Computed values

Calculations on HfZrRh2Bi2 [No. 6] with r²SCAN yield an atomic volume of 22 Å3/atom. Calculations on La2MgPdO6 [R-3] with r²SCAN yield a VB1–VB2 splitting of 0.14 eV. Calculations on Fe14CoGe [No. 65] with r²SCAN yield a C11 of 216 GPa, a C12 of 160 GPa, a C13 of 138 GPa, a C22 of 298 GPa, a C23 of 71.2 GPa and a C33 of 320 GPa. Calculations on paraelectric SbSI [Pnma] with r2SCAN+rVV10 yield a G-modulus of 12.2 GPa, a Young's modulus of 30.8 GPa, a Poisson ratio of 0.26, a mass density of 5.17 g/cm3, an inverse volume compressibility of 20.1 GPa and a universal anisotropy of 1.5. Experiment gives SbSI (Pnma) a density of 5.33 g/cm³ (308 K, X-ray). With r2SCAN+rVV10, we obtain for C6H12N2O5 [No. 15] a VB1–VB2 splitting of 0.00 eV. Calculations on Ac2AsH2I [P-3m1] with r²SCAN yield an electron band mass of 0.48 m₀. Calculations on Ti2Mn3Fe [No. 194] with r²SCAN yield a per-atom electron population of the occupied Ti(3d) states of 2.9, a band center ε_3d − E_F of occupied Ti states of -1.67 eV, a per-atom electron population of the occupied Mn(3d) states of 5.9, a band center ε_3d − E_F of occupied Mn states of -2.24 eV, a per-atom electron population of the occupied Fe(3d) states of 6.9 and a band center ε_3d − E_F of occupied Fe states of -2.10 eV. Calculations on VFePd4 [Pmmm] with r²SCAN yield a minimum iron–palladium bond distance d_min of 2.68 Å and a minimum vanadium–palladium bond distance d_min of 2.68 Å. Calculations on Mg2Pd2Pt4B [No. 139] with r²SCAN yield a minimum platinum–boron bond distance d_min of 2.07 Å, a minimum palladium–boron bond distance d_min of 2.10 Å and a minimum magnesium–palladium bond distance d_min of 2.83 Å. Calculations on CsBiHgCl6 [No. 149] with r2SCAN+rVV10 yield an ab-plane effective electron mass of 1.3 m₀ and a m_e*[001] of 1.3 m₀. With r2SCAN+rVV10, we obtain for Zn2SiTe4 [I-42m] a centroid of the occupied Te 5p PDOS (E_VBM = 0) of -2.31 eV. Calculations on Ba2InTe4 [No. 2] with r2SCAN+rVV10 yield a density-of-states mass of conduction electrons of 2.4 m₀, a CB effective density of states at 300 K of 9.6e+19 cm⁻³, a CB1–CB2 separation of 0.00 eV, an effective mass of holes of 2.0 m₀, an effective hole mass for density of states calculations of 3.2 m₀ and a valence-band effective DOS at 300 K of 1.5e+20 cm⁻³. With r²SCAN, we obtain for LaCu3Ge [Cmcm] a La-5d N(E_F) per eV per La atom of 0.71, a La-4f N(E_F) per eV per La atom of 0.075, a Cu-3d N(E_F) per eV per Cu atom of 0.12, a Ge-4s N(E_F) per eV per Ge atom of 0.032 and a Ge-4p N(E_F) per eV per Ge atom of 0.51. With HSE06, we obtain for Cu2HgSnTe2Se2 [No. 42] a computed minimum direct energy gap of 0.20 eV, a computed band gap in the presence of spin-orbit coupling of 0.06 eV and a computed SOC-corrected minimum direct gap of 0.08 eV. Calculations on Tm2Cu2In [No. 127] with r²SCAN yield a bare Drude plasma energy of 4.25 eV, a lowest principal unscreened plasma frequency of 3.46 eV, a lowest plasmon energy of 13.85 eV, a −Re(ε)/Im(ε) at a wavelength of 633 nm of 0.17, a solar absorptivity of the opaque material of 39 % and a light transmittance τ_v of a 10 nm layer of 33 %. Calculations on La2Pd3GaAs4 [No. 115] with r²SCAN yield an absorptive part ε_2 of the interband dielectric function averaged from 800 to 2500 nm of 32. Calculations on WMo6Cr [No. 123] with r²SCAN yield a density of states at the Fermi level of 0.51 per eV per atom. With r2SCAN+rVV10, we obtain for Sr5P3 [No. 12] a Bader volume averaged over Sr sites of 23.2 Å³ and a Bader volume averaged over P sites of 42.6 Å³. Calculations on Ba2NCl [R-3m] with r2SCAN+rVV10 yield a density-of-states mass of conduction electrons of 1.3 m₀, a CB effective density of states at 300 K of 3.8e+19 cm⁻³, a CB1–CB2 separation of 2.55 eV, an effective mass of holes of 2.1 m₀, an effective hole mass for density of states calculations of 5.4 m₀ and a valence-band effective DOS at 300 K of 3.1e+20 cm⁻³. Calculations on Li4Ag4Au [No. 139] with r²SCAN yield a width of the photon-energy range with hyperbolic dispersion of 0.00 eV and an absorptive part ε_2 of the interband dielectric function averaged from 800 to 2500 nm of 38. Calculations on CaNiFeO(PO4)2 [No. 62] with HSE06 yield a highest Fe on-site moment magnitude within atom-centered spheres of 3.38 Bohr magnetons and a highest Ni on-site moment magnitude within atom-centered spheres of 1.73 Bohr magnetons. Calculations on W2NiP3 [C2/m] with r²SCAN yield a ρλ product along the least favorable axis of 30.4 ×10⁻¹⁶ Ω m². With r2SCAN+rVV10, we obtain for Fr2AgAs [No. 63] a computed band gap of 1.0 eV. With r2SCAN+rVV10, we obtain for Ca3Sn2S7 [No. 173] a density-of-states mass of conduction electrons of 6.5 m₀, a CB effective density of states at 300 K of 4.1e+20 cm⁻³, a CB1–CB2 separation of 0.98 eV, an effective mass of holes of 4.2 m₀, an effective hole mass for density of states calculations of 7.5 m₀ and a valence-band effective DOS at 300 K of 5.2e+20 cm⁻³.